Calculated properties

Na2RbCs3Sb2 (P3m1, trigonal) by r2SCAN meta-GGA => atomic volume 45 Å3/atom
MgSrCu2 (P63/mmc) by DFT (PBEsol) => atomic volume 22 Å3/atom
Hf3ScTi4Sb4 (I4mm) by MACE-MPA-0 (machine-learned potential) => atomic volume 20 Å3/atom
Hg3Cd2STe4 (R3m, rhombohedral) by optPBE-vdW => atomic volume 35 Å3/atom